First-principles data

Compound, Symmetry, Theory, Result
hexagonal RbNa2Bi, P6_3/mmc, r2SCAN+rVV10, volume 38.2 Å3/atom
hexagonal CsMgSb, P-6m2, r2SCAN+rVV10, formation energy -0.62 eV atom⁻¹
tetragonal CsRb2, I4/mmm, r²SCAN, D_calc 1.62 g/cm3; cohesive energy per atom 0.73 eV atom⁻¹
orthorhombic Li2LuNi, Cmcm, r²SCAN, volume 20.1 Å3/atom